{"formula": "reaction MoO2(acac)2* → MoO2(acac)* + acac* on Mo(321) precovered with 5.4 CO per nm²", "case": "1.67 nm² cell, acac: acetylacetonate", "xc": "optB88-vdW//rev-vdW-DF2", "remark": "the same calculation in rev-vdW-DF2 missed its lab check on clean surfaces' barriers; the surface itself rearranges; the layer rearranges into a higher form than its reference, and a lower one may exist; DFT didn't follow the whole path", "Ea from the adsorbed reactant [eV]": 0.74, "saddle-point energy with respect to the gaseous reactant [eV]": -4.30}
{"formula": "reaction Ru(C6H6)(chd)* → Ru(C6H6)* + chd* on Ru(10-15) precovered with 11.8 H per nm²", "case": "1.69 nm² cell, chd: 1,3-cyclohexadiene", "xc": "r2SCAN+rVV10//rev-vdW-DF2", "remark": "the same calculation in rev-vdW-DF2 missed its lab check on clean surfaces' barriers; an adsorbate's ring lies on the surface, and has nearly left its metal; DFT didn't follow the whole path", "Ea from the adsorbed reactant [eV]": 0.52}